First-principles data

Al2Ag4La in I4/mmm, (1 0 0) surface, d_slab = 3.5 Å
functional: r2SCAN+SOC
work function: 4.25 eV

In5Pt in I4/mcm, (1 0 0) surface, d_slab = 10.5 Å
functional: PBEsol
work function: 4.09 eV

MgNi5, (010) film, about 11 Å thick, with Pd for the outermost Ni
functional: r²SCAN
remark: doubtful
work function: 4.81 eV

Ni4TiP2 in P42/mnm, (0 0 1) surface, d_slab = 5.3 Å
functional: HISS
work function: 4.69 eV

Ca4IrZn in C2/c, (001) surface, 8.2 Å film
functional: GAM
work function: 2.85 eV

O3-sodium titanium disulfide in R-3m, (11-20) surface, d_slab = 10.4 Å
functional: BEEF-vdW
work function: 3.95 eV

Mo3Ta5 in C2/m, (0 1 0) surface, d_slab = 6.4 Å
functional: r2SCAN+SOC
work function: 3.93 eV

ordered Ta2W2.5Mo0.5 in P4/mmm, (1 1 0) surface, d_slab = 9.0 Å
functional: HSE06
work function: 4.78 eV

GaNiFeNb in I-4m2, (1 0 0) surface, d_slab = 7.7 Å
functional: r2SCAN+rVV10
work function: 4.44 eV

CoNbP in Pnma, (0 1 0) surface, d_slab = 3.6 Å
functional: r2SCAN+rVV10
work function: 4.48 eV

BaNi3 in R-3m, (11-20) surface, 6.1 Å film
functional: r2SCAN+rVV10
work function: 3.00 eV

NbTi5 in Amm2, (0 1 0) surface, d_slab = 9.8 Å
functional: r²SCAN
work function: 3.34 eV

In2Cu2Sb in C2/m, (1 0 0) surface, d_slab = 12.8 Å
functional: r²SCAN
work function: 4.16 eV

Ag3Pd4, (101) thin film, ≈8-Å-thick layer, film plane {771} in the underlying cubic frame, outermost Ag exchanged for Au
functional: PBEsol
work function: 4.94 eV

MnTa, (110) thin film, with a thickness of about 13 Å
functional: PBEsol
work function: 4.73 eV

Zr3NbPd2, (110) film, about 10 Å thick ({110} on the underlying cubic axes), with Ni for the outermost Pd
functional: HSE06
work function: 3.82 eV

Al5NiRu4 in P4/mmm, (1 1 0) surface, d_slab = 8.4 Å
functional: PBEsol
work function: 4.86 eV

AlNbTi in P63/mmc, (10-10) surface, d_slab = 7.9 Å
functional: SCAN+rVV10
work function: 4.10 eV

SnZn5Sc6, (010) thin film, ≈7-Å-thick layer, film plane {110} in the underlying cubic frame, outermost Sc exchanged for Lu
functional: HSE06
work function: 3.65 eV

Co3Nb, (0001) thin film, ≈14 Å thick, Co → Cu substitution at the outermost Co sites
functional: PBEsol
work function: 4.91 eV

Ru5Hf4Y in P4/mmm, (1 0 1) surface, d_slab = 12.7 Å
functional: N12
work function: 3.28 eV

RhRu5, (100) thin film, ~12 Å thick ({10-11} of the parent hexagonal lattice), outermost Ru replaced by Ag
functional: PBEsol
work function: 5.00 eV

NiPt2Mg in I4/mmm, (1 0 0) surface, d_slab = 5.9 Å
functional: PBEsol
work function: 4.75 eV

MnFe7 in Cmmm, (010) surface, 9.8 Å film
functional: PBEsol
remark: doubtful
work function: 4.95 eV